Computed values

monoclinic ZrO2, Cd_Zr defect, charge -1, spin 1/2, about C1 symmetry, nucleus: Zr with 7 O at 2.10 to 2.17 Å, 2.1 Å from the atom with the most spin
functional: hybrid DFT (HSE06)
remark: this charge is never the stable one; the isotropic part lacks core polarization
axial ⁹¹Zr hyperfine coupling b (A∥ = a + 2b): -0.43 MHz

HfZrO4 [Pc], Sr_Hf defect, polar orthorhombic phase, Hf and Zr in alternate (001) planes, charge -1, spin 1/2, about C1 symmetry, nucleus: Zr with 7 O at 2.01 to 2.35 Å, 2.1 Å from the atom with the most spin
functional: PBEsol on HSE06 geometries
remark: this charge is never the stable one; the isotropic part lacks core polarization
axial ⁹¹Zr hyperfine coupling b (A∥ = a + 2b): 0.62 MHz